Calculated properties

crystal, symmetry, system, functional, remark, result
bare Ru(0001) slab, -, "inhibitor layer of diethyl disulfide (bound by Et2S2 → 2 C2H5S*), cell footprint 1.57 nm²", optB88-vdW//r²SCAN+rVV10, r2SCAN+rVV10 missed its lab check on layers' densities and losses, "saturation packing density, limited by available sites or by a loss of over 2.2 eV in energy gain relative to the first molecule 2.5 molecules per nm²"
gaseous PtI⁻, -, "singlet, anion of: platinum monoiodide", ωB97X-D3(BJ), -, distance between the platinum and iodine atoms 2.462 angstrom
cubic boron monophosphide, -, interstitial arsenic atom (Asᵢ), DD-RSH-CAM, a lower state may be missing; not converged with the cell's size; this method missed its lab check, ε(0/+) − Ev 0.67 eV; donor ionization energy (0/+) 1.28 eV; acceptor ionization energy (-/0) 1.22 eV; Ec − ε(-/0) 0.73 eV
m-phase HfO₂ (P21/c) containing yttrium at 3.12% and niobium at 3.12% of all cations, -, "fully relaxed Hf₃₀YNbO₆₄ supercell, one special quasi-random structure", HSE, not checked against measurements, one third of the trace of the optical dielectric tensor 4.30
nickel monosilicide, "Pnma, orthorhombic", "freestanding 0.67-nm-thick (010)-oriented thin film, thickness: 4 atomic layers, top-side adsorbate: ordered H at 3.5 atoms/nm², temperature: 300 K, transport direction: [100]", r²SCAN, not checked against measurements, Sharvin conductance per unit width 4.21 G₀/nm; conductance per unit cross-section in the ballistic limit 0.489 ×10¹⁵ S/m²; ratio of ballistic conductance per cross-sectional area to that of the bulk 0.756; fraction of bulk conductivity at the same constant scattering time 0.467; fraction of the adsorbate-free film's ballistic conductance along the same lattice direction 0.717
zinc-blende aluminium phosphide, "F4̄3m, cubic", "nitrogen dopant on a phosphorus site (N_P), neutral charge state", PBEsol (partly with r²SCAN force constants) + T-matrix and Boltzmann transport, the same calculation in r2SCAN missed its lab check, κL at 300 K with 1 × 10¹⁷ defects/cm³ 82.6 W/m-K; lattice component of the thermal conductivity at 300 K with 1 × 10¹⁸ defects per cm³ 82.2 W/m-K; lattice heat conductivity for 1 × 10¹⁹ defects per cubic centimeter at 300 K 78.9 W/m-K; κ_latt(300 K) at a defect concentration of 1×10²⁰ cm⁻³ 61.1 W/m-K; lattice thermal conductivity at 300 K for a defect concentration of 1 × 10²¹ cm⁻³ 31.5 W/m-K
gas-phase silylation Ir(CH2CHCHCH2)Cp + SiH4 → Ir(CH2CHCHCH2)(SiH3) + CpH, -, -, r²SCAN-D4//ωB97X-D3(BJ), not checked against measurements, H(TS) − ΣH(isolated starting reactants) at 298 K for step 1 of 2 on the singlet path 98.6 kJ/mol
"a-Si₂N₂O with NH₂, OH and NH surface densities of 1.7, 3.4 and 3.4 nm⁻²", -, "B2H6 adsorbed, in-plane cell area 1.18 nm², pressure of the gas 10 Pa", transition-state theory on r²SCAN+rVV10, not checked against measurements; one patch of a glass that a learned potential made; the slab has a lower form, "log10 θ_mol,eq (fractional, non-reactive) at 250 °C -7.6"
MnP-type IrSi, Pnma, -, LAK, not checked against measurements; the lattice has imaginary phonons at 295 K in one or more functionals, "ballistic-limit conductance per cross-sectional area, current crossing the (111) plane 0.567 ×10¹⁵ S/m²; orientation-averaged ballistic conductance per unit area 0.433 ×10¹⁵ S/m²"
bare TiN(100) slab, -, "bis(ethylcyclopentadienyl)ruthenium adsorbed on a full inhibitor layer of thiophene (bound by thiophene → C4H3S* + ½ H2; 3.9 per nm²), less one molecule per cell,, cell footprint 1.78 nm²", r²SCAN+rVV10, -, "shortest carbon–titanium distance, from the molecule to the surface 2.93 angstrom; height of the precursor's Ru relative to the undisturbed layer's topmost non-H atom 0.2 angstrom; net Bader charge on the adsorbed molecule -0.02 e"
boron replacing one silicon atom in the topmost atomic plane of the cobalt/silicon-terminated (100) surface of CoSi, -, -, RPBE on rescaled rev-vdW-DF2 geometries, the same calculation in rev-vdW-DF2 missed its lab check on pure metals, energy change on moving the impurity to this site from an equivalent site 4.4 Å below the surface -0.20 eV
niobium mononitride, "Fm3̄m, cubic", "under uniaxial tension along [110], all other stress components relaxed", GGA-PBEsol, "not checked against measurements; in r2SCAN the structure is unstable, or nearly so, even before it's strained; earlier instabilities weren't tested", engineering strain corresponding to the ideal tensile strength 7.2 %